Calculated properties

formula	symmetry	case	functional	result
Mg2CdHg2Te5	No. 21	-	mTASK	hole conductivity effective mass (directional harmonic mean) 0.307 mₑ
Ba2Ta5O9	No. 123	-	PBEsol	near-Fermi-level density of states (DOS, window half-width ≈ 0.4 eV) 0.158 states/eV per atom
Ti2Mo3	No. 166	Cr_Mo (8-fold site), substituted fraction x = 1/21	PBEsol	near-Fermi-level density of states (DOS, window half-width ≈ 0.4 eV) 1.025 states/eV per atom
Sr2Ag2In(100)	No. 15	15.4 Å thick layer	HSE06	work function φ 2.4 eV